First-principles data

1. a-InGaZnO4 model prepared by cooling at 3 K/ps, In atom (bonded to 5 O; 3.33 Å from the defect) at an O vacancy (charge 0; the missing O was bonded to 1 In and 2 Ga; nearest metals Ga at 1.7 Å, In at 1.9 Å, Ga at 2.4 Å, In at 3.3 Å and Ga at 3.4 Å): r2SCAN meta-GGA (remark: such values missed their lab check, which had only other elements; a learned potential made the glass; the sign means little, as η is near 1) C_Q(¹¹⁵In) -271 MHz, ηQ 0.94